Computed values

formula & symmetry & system & theory & remark & result \\
\hline
uncovered, distorted (100) face of TaN in its cubic phase & - & B atom (bonded to 3 Cl, and to N of the surface) of intact adsorbed BCl3, 0.65 nm⁻² coverage & r2SCAN on r2SCAN+rVV10 geometries & the thin slab distorts; the surface is metastable, as it has a lower form; a bond of the surface opens & Bader atomic charge q(B) in the electronic ground state 2.08 e; Bader charge on core-ionised B, counting the hole's positive charge 0.71 e; Bader electron gain ΔN of the adsorbate in response to core ionization (overestimates the transferred charge) 1.16 \\
wurtzite BeO & P63mc & B on Be's site, charge -3, atom: B with 1 O at 1.38 Å and 4 Be at 1.77 to 2.06 Å, part of the defect & r2SCAN & - & ground-state q_Bader(B) -0.66 e \\
fluorinated monoclinic HfO2(001), with 7.6 bridging F per nm² & - & B atom (bonded to 3 F, and to O of the surface) of intact adsorbed BF3, coverage 0.95 per nm² & r2SCAN on r2SCAN+rVV10 geometries & one of several forms of this termination; the surface is metastable, as it has a lower form & Bader atomic charge q(B) in the electronic ground state 2.46 e; Bader charge on core-ionised B, counting the hole's positive charge 2.31 e; Bader electron gain ΔN of the adsorbate in response to core ionization (overestimates the transferred charge) 0.48 \\
Ni-site B in amorphous Ni₆₀Nb₄₀ & - & site-averaged & r2SCAN & a learned potential made the glass & net Bader charge of B -0.89 e; QTAIM atomic volume of B 10.4 Å³; B magnetic moment 0 μ_B; distance between B and the closest atom 2.05 angstrom \\
NTa₂ & P-31m & boron in an interstitial position, most stable, B-for-N kick-out, B surrounded by 6 Ta, host N relaxed off lattice sites & r2SCAN & - & B Bader charge -1.76 e; volume of the B atom's Bader basin 11.0 Å³ \\
h-BN & - & beryllium atom occupying a boron lattice site paired with a nitrogen vacancy, at the measured lattice, charge 0, atom: B with 2 N at 1.43 to 1.45 Å, 1.4 Å from the defect & r2SCAN & the vacancy's electrons may be shared out unevenly & ground-state q_Bader(B) 1.45 e; Δq_Bader(B) relative to the pristine bulk -0.77 e \\
MoN & Pnma & boron diffusing interstitially, B substitutional on a N site by kick-out in the ground state, highest saddle of 3D migration, B coordinated by 2 N & r2SCAN & - & B Bader charge 0.89 e; volume of the B atom's Bader basin 4.3 Å³ \\